DFT results

compound	system	method	remark	transition level above valence band of orthorhombic HfO2 (0/-1) [eV]	transition level above valence band of orthorhombic HfO2 (-1/-2) [eV]
oxygen at an interstitial site near the junction of orthorhombic-phase HfO2(100) and amorphous SiO2	0.1 Å into the orthorhombic HfO2 from interface 1, bonded to 1 Hf + 1 O at charge +1, bonded to 1 Hf + 1 Si at charge -2	DFT-r2SCAN	one site in one model; a metastable level in HSE06; the same calculation in HSE06 missed its lab check	1.73	0.81